DFT results

crystal, system, method, bond distance of the new Si–H bond in the final state [Å]
"H-terminated Si(100)-(2×1), one H per dimer atom", "etch step (*Ge)(*Si)(*SiH)SiH + H(g) → (*Si)(*SiH)SiH2 + *Ge• (H• breaking the Si-Ge back bond, from the Si side; Ge in place of one of the site's Si neighbours), 1.18 nm² cell", r2SCAN+rVV10, 1.50